* non-crystalline SiO2 with 4.1 surface OH groups per square nanometer, reaction O-H* + HfCl4 → O-HfCl3* + HCl at a full inhibitor layer of phenol (bound by phenol + OH* → C6H5O* + H2O; 4.1 per nm²), less one molecule per cell,, simulation cell cross-section 1.45 nm²: r2SCAN+rVV10 (remark: one patch of a glass that a learned potential made; the slab has a lower form) length of the reacting H–Cl bond in the transition-state structure 1.45 Å, length of the reacting Hf–O bond in the transition-state structure 2.09 Å, length of the reacting O–H bond in the transition-state structure 1.45 Å, length of the reacting Hf–Cl bond in the transition-state structure 2.59 Å